Computed values

Nb2PtGa3 in P63/mmc
functional: r2SCAN
modulus of rigidity (G): 89.8 GPa
Young's modulus: 232 GPa
Poisson's ratio (μ): 0.29
density: 10.5 g cm⁻³
bulk modulus: 184 GPa
A^U: 0.02

monoclinic Ba3RhAu in P2_1/m
functional: r2SCAN
elastic stiffness C44: 11.8 GPa
elastic stiffness C55: 9.1 GPa
elastic stiffness C66: 10.6 GPa
elastic stiffness C15: -2.7 GPa
elastic stiffness C25: 0.2 GPa
elastic stiffness C35: -5.9 GPa